Computed values

harmonic transition-state theory on r²SCAN+rVV10//rev-vdW-DF2 gives the elementary step (CH3)3CNH2* → CH3C(CH2)(CH3)NH2* + H* on CH2CHCH2-covered Rh(111) with 3.0 preadsorbed CH2CHCH2 per nm² (cell cross-section 1.01 nm^2) (remark: the same calculation in rev-vdW-DF2 missed its lab check on clean surfaces' barriers; any barrier to entering the layer is left out; the slab's lower magnetic state isn't used; may be too fast, as any rise to the separated fragments isn't counted) a log10 of the reaction probability per collision from the gas (300 °C, if the layer doesn't block it) of -3.8.